Q: What does r2SCAN give for W5V2 (I4/mmm)?
A: The volume is 15.2 Å³ per atom.

Task: estimate the HSE06 result for MgMnRu2 (R-3m).
Answer: calculated band gap 0.00 eV

Q: What does r2SCAN give for NpAu2Ge2 (I4/mmm) (remark: not the ground state; doubtful: the cell isn't fully relaxed)?
A: The density of states within about 0.2 eV of the Fermi level is 0.265 states/eV per atom, the spin polarisation near the Fermi level is 4.28 % and the largest spin moment on one atom is 3.973 μB.

Q: What does PBEsol give for ordered In0.5Ga0.5Se (Fd-3m)?
A: The calculated band gap is 0.00 eV.

Q: What does PBEsol give for Mo6Al2C (I4/mmm)?
A: The density of states within about 0.2 eV of the Fermi level is 0.819 states/eV per atom.

Task: estimate the r2SCAN+rVV10 result for Sc3Pd4Zn2 (C2/m).
Answer: formation energy -0.78 eV per atom

Q: What does PBEsol+DMFT give for ordered NbSSe0.5Te0.5 (Pm)?
A: The calculated band gap is 0.00 eV.

Task: estimate the PBEsol result for CsMg3ZnPAs2 (Pmm2).
Answer: hole mass (harmonic mean over directions) 0.395 m_e